Computed values

Compound  Space group  Case  Functional  Result
tetragonal SeO$_{3}$ (selenium(VI) oxide)  P$\bar{4}$2$_{1}$c  -  SOGGA11  onset of strong absorption (10 per μm) 3.671 eV; reflectance at 589 nm 11.74 %; refractive index at 589 nm 2.042; extinction coefficient at 589 nm 0.000; refractive index at 193 nm 2.409; extinction coefficient at 193 nm 0.618
tetragonal Cd$_{5}$S$_{4}$Se  I4/m  -  TM  onset of strong absorption (10 per μm) 2.634 eV; reflectance at 589 nm 30.73 %; refractive index at 589 nm 3.478; extinction coefficient at 589 nm 0.174; refractive index at 193 nm 1.556; extinction coefficient at 193 nm 1.867
rhombohedral NaYSSe  R3m  -  AM05  onset of strong absorption (10 per μm) 2.843 eV; reflectance at 589 nm 22.99 %; refractive index at 589 nm 2.842; extinction coefficient at 589 nm 0.000; refractive index at 193 nm 2.255; extinction coefficient at 193 nm 2.043
orthorhombic BeHgCdS$_{3}$  Imm2  -  GGA-PBEsol  onset of strong absorption (10 per μm) 2.294 eV; reflectance at 589 nm 26.45 %; refractive index at 589 nm 3.085; extinction coefficient at 589 nm 0.300; refractive index at 193 nm 2.391; extinction coefficient at 193 nm 1.924
tetragonal LiBSe$_{2}$  I$\bar{4}$2d  uniaxial strain ∥ [001]: -1%  DFT-LDA  onset of strong absorption (10 per μm) 3.715 eV; reflectance at 589 nm 23.26 %; refractive index at 589 nm 2.863; extinction coefficient at 589 nm 0.000; refractive index at 193 nm 2.273; extinction coefficient at 193 nm 2.335
orthorhombic Au$_{2}$CdGeS$_{4}$  Pmn2$_{1}$  -  r²SCAN  onset of strong absorption (10 per μm) 2.656 eV; reflectance at 589 nm 24.76 %; refractive index at 589 nm 2.958; refractive index at 193 nm 2.195; extinction coefficient at 193 nm 1.660
Sr2TeSe2  I4/mmm  -  r²SCAN  onset of strong absorption (10 per μm) 2.192 eV; reflectance at 589 nm 29.56 %; refractive index at 589 nm 3.338; extinction coefficient at 589 nm 0.368; refractive index at 193 nm 1.728; extinction coefficient at 193 nm 1.687
MgZn5S6  C222  -3% uniaxial strain along [001]  mTASK  onset of strong absorption (10 per μm) 5.461 eV; reflectance at 589 nm 12.80 %; refractive index at 589 nm 2.114; extinction coefficient at 589 nm 0.000; refractive index at 193 nm 2.759; extinction coefficient at 193 nm 0.752